DFT results

When MoFeGa [I4mm] is calculated with HSE06 hybrid DFT (remark: doubtful), the elastic constant C13 is 183.3 GPa, the elastic constant C33 is 316.6 GPa, the elastic constant C44 is 140.3 GPa, the Poisson's ratio (Hill average) is 0.295, the longitudinal speed of sound in a polycrystal is 6.302 km/s and the transverse speed of sound in a polycrystal is 3.396 km/s.

When W2VS5Te [P3m1] (on the lattice of W2ZrS5Te) is calculated with r2SCAN+D3(BJ), the elastic constant C13 is 5.70 GPa, the elastic constant C33 is 29.91 GPa, the elastic constant C44 is 13.17 GPa, the largest spin moment on one atom is 1.162 μB and the Poisson's ratio (Hill average) is 0.182.